## OH-terminated amorphous HfO2 (6.7 OH nm⁻²), reaction APTES → C9H22NO3Si* + H* (by N-H scission; APTES = (3-aminopropyl)triethoxysilane), 1.19 nm² cell
r2SCAN+rVV10 results
remark: an unconfirmed saddle; one patch of a glass that a learned potential made
Bader charge of the reacting Hf atom at the transition state: 2.71 e
Bader charge of the reacting O atom at the transition state: -1.26 e
Bader charge of the reacting N atom at the transition state: -1.30 e
Bader charge of the reacting H atom at the transition state: 0.60 e

## α-cristobalite SiO2(101) with 4.9 single silanols per nm², reaction Ge-O-H* + Hf(NMe2)4 → Ge-O-Hf(NMe2)3* + HNMe2 (next cycle's ligand exchange; following O-H* + GeCl4 → O-GeCl3* + HCl and then O-GeCl3* + H2O → O-GeCl2(OH)* + HCl and then O-GeCl2(OH)* + H2O → O-GeCl(OH)2* + HCl and then O-GeCl(OH)2* + H2O → O-Ge(OH)3* + HCl; the grafted Ge is bonded to one O of the surface), 1.63 nm² cell
r2SCAN+rVV10 results
Bader charge of the reacting Hf atom at the transition state: 2.48 e
Bader charge of the reacting N atom at the transition state: -1.23 e

## bare Ru(0001), reaction HfCl4 → HfCl3* + Cl* at a full inhibitor layer of hexafluoroacetylacetone (enol) (bound by Hhfac → C5HO2F6* + ½ H2; 2.5 per nm²), 1.57 nm² cell
r2SCAN+rVV10 results
remark: the inhibitors move aside, over an unknown barrier
Bader charge of the reacting Hf atom at the transition state: 2.47 e
Bader charge of the reacting Cl atom at the transition state: -0.54 e

## amorphous Si3N4 with 4.3×10¹⁴ cm⁻² NH2 and 4.3×10¹⁴ cm⁻² NH, reaction N-H* + Hf(NMe2)4 → N-Hf(NMe2)3* + HNMe2 (Hf(NMe2)4 = tetrakis(dimethylamido)hafnium) at a full inhibitor layer of HCOOH (bound by HCOOH + NH2* → CHO2* + NH3; 4.3 per nm²), less one molecule per cell,, 1.16 nm² cell
r2SCAN+rVV10 results
remark: an unconfirmed saddle; one patch of a glass that a learned potential made; the slab has a lower form
Bader charge of the reacting Hf atom at the transition state: 2.50 e